Computed values

Ga at the Mo(110)/TiN(111) coincidence interface with N-terminated TiN, Γ = 1/0.98 atoms/nm², 14:13 interface supercell, twisted by 0.8°, TiN lattice strained 0.2% and -2.7% by r2SCAN meta-GGA (remark: this method missed its lab check; an idealized interface, with no sites tried inside the TiN; the fracture surfaces are metastable) => free-surface minus interface segregation energy per solute atom (Rice-Wang, negative = embrittling), with the solute on the TiN fracture surface -0.82 eV, change in Griffith work of interfacial separation due to the solute, per unit area, solute on the TiN free surface after cleavage -0.13 J m-2
Pt at the Σ17 (530)[001] symmetric tilt grain boundary in bcc Mo, one solute atom per 0.87 nm² by GGA-PBEsol (remark: only its sign in r2SCAN was checked against measurements) => solute-induced change in the work of separation per solute atom in the Rice-Wang model, lowest-energy site on either fracture surface (negative = embrittling) -0.41 eV
Ga at the coincidence interface of Ru(0001) with O-terminated α-quartz SiO2(0001), one solute atom per 0.82 nm², matched at 13:4 surface cells, rotated by 13.9°, SiO2 strained by -0.9% and -0.9% by RPBE (remark: the same calculation in r2SCAN missed its lab check; an idealized interface, with no sites tried inside the SiO2; the fracture surfaces are metastable; the bare oxygen-rich face may have a lower form) => free-surface minus interface segregation energy per solute atom (Rice-Wang, negative = embrittling), with the solute on the Ru fracture surface -0.68 eV
As solute at the Cu(111)∥bcc-Ta(110) CSL interface, A = 0.78 nm² per solute, coincidence lattice of 14:10 surface meshes, azimuthal rotation 10.2°, Ta strained by 3.1% and -2.7% by GGA-PBEsol (remark: the same calculation in r2SCAN missed its lab check; an idealized interface, with no sites tried inside the Ta; the conductor would break within itself first) => free-surface minus interface segregation energy per solute atom (Rice-Wang, negative = embrittling), with the solute on the Cu fracture surface -0.60 eV
Sn at the coincidence interface of Ru(0001) with two sheets of graphene, one solute atom per 0.82 nm², matched at 13:16 surface cells, rotated by 13.9°, graphene strained by -1% and -1% by rev-vdW-DF2 (remark: the same calculation in r2SCAN missed its lab check; an idealized interface, with no sites tried inside the graphene) => free-surface minus interface segregation energy per solute atom (Rice-Wang, negative = embrittling), with the solute on the Ru fracture surface -0.90 eV
interstitial F at the B20 CoSi(001)/Ru(0001) coincidence interface, A = 0.96 nm² per solute, coincidence lattice of 5:15 surface meshes, azimuthal rotation 11.6°, Ru strained by 2.5% and -1.4% by GGA-PBEsol (remark: the same calculation in r2SCAN missed its lab check; an idealized interface, with no sites tried inside the Ru; the interface was relaxed in a higher electronic state; the conductor would break within itself first) => free-surface minus interface segregation energy per solute atom (Rice-Wang, negative = embrittling), with the solute on the Ru fracture surface -3.47 eV
C on the Si sublattice at the coincidence interface of Si-terminated CoSi2(111) against a graphene bilayer, 1.10 nm² per solute atom, 3:7 coincidence of surface unit cells, 10.9° in-plane rotation, strain in graphene of 0.1% and 0.1% by rev-vdW-DF2 (remark: the same calculation in r2SCAN missed its lab check; an idealized interface, with no sites tried inside the graphene) => free-surface minus interface segregation energy per solute atom (Rice-Wang, negative = embrittling), with the solute on the CoSi2 fracture surface 0.03 eV
Pd at the coincidence interface of Ru(0001) with N-terminated TiN(111), one solute atom per 1.01 nm², matched at 16:13 surface cells, rotated by 13.9°, TiN strained by 0.3% and 0.3% by GGA-PBEsol (remark: the same calculation in r2SCAN missed its lab check; an idealized interface, with no sites tried inside the TiN) => free-surface minus interface segregation energy per solute atom (Rice-Wang, negative = embrittling), with the solute on the Ru fracture surface -0.57 eV